DFT results

DFT (PBEsol) predicts that Tl<sub>4</sub>Br<sub>3</sub>Cl in Pm-3m, No. 221 has a ΔE<sub>f</sub> of -0.89 eV/atom.
AM05 predicts that GeSi<sub>4</sub> in C2, No. 5 (remark: doubtful: it includes the strain energy of another functional's geometry) has a ΔE<sub>f</sub> of 0.01 eV/atom.
DFT (r2SCAN) gives Pt<sub>4</sub>GeSi<sub>3</sub> in Pm, No. 6 (remark: doubtful: it includes the strain energy of another functional's geometry) a ΔE<sub>f</sub> of -0.63 eV/atom.
DFT (r2SCAN) predicts that Ga<sub>6</sub>PAs<sub>5</sub> in P3m1, No. 156 (remark: doubtful: it includes the strain energy of another functional's geometry) has a ΔE<sub>f</sub> of -0.45 eV/atom.
DFT (PBEsol) gives Co<sub>3</sub>Pd<sub>2</sub> in I4/mmm, No. 139 a ΔE<sub>f</sub> of 0.07 eV/atom.
RPBE predicts that CoNb<sub>3</sub>S<sub>6</sub> in P6<sub>3</sub>22, No. 182 (remark: doubtful: it includes the strain energy of another functional's geometry) has a ΔE<sub>f</sub> of -0.89 eV/atom.
LAK predicts that KBi<sub>2</sub> in Fd-3m, No. 227 (remark: doubtful: it includes the strain energy of another functional's geometry) has a ΔE<sub>f</sub> of -0.30 eV/atom.
PET-OMat-S (machine-learned potential) gives a sheet of WMo<sub>3</sub>SeTe<sub>7</sub> in Pm, No. 6 (number of layers: 1) (remark: doubtful: it includes the strain energy of another functional's geometry) a ΔE<sub>f</sub> of -0.23 eV/atom.
MACE-MPA-0 (machine-learned potential) predicts that Co<sub>3</sub>NiSiGe in Pm, No. 6 has a ΔE<sub>f</sub> of -0.33 eV/atom.
DFT (r2SCAN) predicts that Sr<sub>2</sub>CaAsBr<sub>3</sub> in P4/mmm, No. 123 has a ΔE<sub>f</sub> of -2.15 eV/atom.
DFT (PBEsol) predicts that InGa2Al3As5P in Cm has a ΔE<sub>f</sub> of -0.37 eV/atom.
DFT (PBE) predicts that In<sub>2</sub>S<sub>2</sub>Te in C2, No. 5 has a ΔE<sub>f</sub> of -0.38 eV/atom.
MACE-MPA-0 (machine-learned potential) predicts that MgPtO<sub>2</sub> in R-3m, No. 166 has a ΔE<sub>f</sub> of -1.62 eV/atom.
DFT (PBE) gives Na<sub>3</sub>I<sub>2</sub>Cl in C2/c, No. 15 (remark: doubtful: it includes the strain energy of another functional's geometry) a ΔE<sub>f</sub> of -1.51 eV/atom.
PBE+D3(BJ) predicts that Li<sub>2</sub>Sr<sub>2</sub>CTe in Pmn2<sub>1</sub>, No. 31 (remark: doubtful: it includes the strain energy of another functional's geometry) has a ΔE<sub>f</sub> of -0.45 eV/atom.
DFT (PBE) predicts that Ti<sub>2</sub>BC in P2<sub>1</sub>/m, No. 11 (remark: doubtful: it includes the strain energy of another functional's geometry) has a ΔE<sub>f</sub> of -0.78 eV/atom.
PBE+D3(BJ) predicts that TiSnSe<sub>4</sub> in P2/m, No. 10 has a ΔE<sub>f</sub> of -0.68 eV/atom.
optB88-vdW gives a sheet of WMoSeTe<sub>3</sub> in P2<sub>1</sub>/m, No. 11 (number of layers: 1) (remark: doubtful: it includes the strain energy of another functional's geometry) a ΔE<sub>f</sub> of -0.07 eV/atom.
PBE+D3(BJ) predicts that a sheet of Nb<sub>2</sub>SeS<sub>3</sub>Br<sub>4</sub> in Cm, No. 8 (number of layers: 1) has a ΔE<sub>f</sub> of -0.93 eV/atom.
DFT (PBE) predicts that HInO2 in Pmn21 has a ΔE<sub>f</sub> of -1.39 eV/atom.
PET-OMAD-S (machine-learned potential) gives Ti<sub>2</sub>MoWSi<sub>8</sub> in C222, No. 21 a ΔE<sub>f</sub> of -0.58 eV/atom.
WC predicts that CdMgZn<sub>2</sub>Se<sub>4</sub> in P-42m, No. 111 has a ΔE<sub>f</sub> of -0.75 eV/atom.
DFT-LDA gives Ga<sub>5</sub>AlAs<sub>5</sub>Sb in P3m1, No. 156 (remark: doubtful: it includes the strain energy of another functional's geometry) a ΔE<sub>f</sub> of -0.27 eV/atom.
PBE+D3(BJ) predicts that SnGeSe<sub>4</sub> in C2/m, No. 12 has a ΔE<sub>f</sub> of -0.24 eV/atom.